According to r2SCAN+rVV10, orthorhombic PtSe<sub>2</sub>Tl<sub>2</sub> (0 1 0) [#55] has a surface energy of 0.48 J/m2.